KAgBr2 (space group P2/m) was studied in r²SCAN+rVV10, where its theoretical minimum direct band gap equals 2.88 eV. LuOF (space group R-3m) was studied in DFT-HSE06, where its theoretical minimum direct band gap equals 6.95 eV.